| Formula | System | Theory | Remark | Thermochemical threshold energy at 0 K [eV] |
|---|---|---|---|---|
| gas-phase electron-impact dissociative ionization Ge(NH2) + e⁻ → Ge⁺ + NH2 + 2e⁻ | - | r²SCAN-D4//ωB97X-D3(BJ) | not checked against measurements | 11.56 |
| gas-phase ion-pair formation e⁻ + CH2C≡CH → CH2C⁺ + CH⁻ + e⁻ | parent molecule: propargyl radical | ωB97M-V//ωB97X-D3(BJ) | not checked against measurements | 16.60 |
| gas-phase DEA channel GeCl2(OH)2 + e⁻ → GeCl2(OH)⁻ + OH | - | ωB97M-V//ωB97X-D3(BJ) | not checked against measurements | 0.63 |
| dissociative electron ionisation of an isolated W(CO)4 molecule into W(CO)3⁺, neutral CO and 2 outgoing electrons | - | ωB97M-V//ωB97X-D3(BJ) | not checked against measurements; far from the other functionals | 9.57 |
| gas-phase EI fragmentation pathway RuBr(CO)3 + e⁻ → Ru(CO)3 + Br⁺ + 2e⁻ | - | PBE0-D3(BJ)//ωB97X-D3(BJ) | not checked against measurements | 14.81 |
| gas-phase dissociative electron attachment e⁻ + GaH3(PMe3) → GaH2(PMe3) + H⁻ | - | ωB97M-V//ωB97X-D3(BJ) | not checked against measurements | 2.69 |
| gas-phase ion-pair formation e⁻ + WCl5(OiPr) → WCl5⁻ + OiPr⁺ (rearranged) + e⁻ | - | B2GP-PLYP-D3(BJ)//ωB97X-D3(BJ) | not checked against measurements | 5.61 |
| gas-phase dissociative electron attachment e⁻ + n-C4F9 → CF3CF2CF2CF⁻ + F | parent molecule: nonafluorobutyl radical | r²SCAN-D4//ωB97X-D3(BJ) | not checked against measurements | 2.75 |
| the gas-phase dissociative ionization e⁻ + C2F5 → C2F4 + F⁺ + 2 e⁻ | parent molecule: pentafluoroethyl radical | CCSD(T)//ωB97X-D3(BJ) | not checked against measurements | 20.43 |
| gas-phase ion-pair formation e⁻ + GaF3(OMe2) → GaF3⁻ + Me2O⁺ + e⁻ | - | r²SCAN-D4//ωB97X-D3(BJ) | not checked against measurements | 8.84 |
| gas-phase dissociative ionization e⁻ + Mo(C4H6) → Mo + 1,3-C4H6⁺ + 2 e⁻ | ligand: butadiene | r²SCAN-D4//ωB97X-D3(BJ) | not checked against measurements; a ground state's spin is unsure | 9.72 |
| the gas-phase dissociative electron attachment e⁻ + Ru(allyl)2(CO)2 → Ru(allyl)(CO)2 + allyl⁻ | - | r²SCAN-D4//ωB97X-D3(BJ) | not checked against measurements | 1.88 |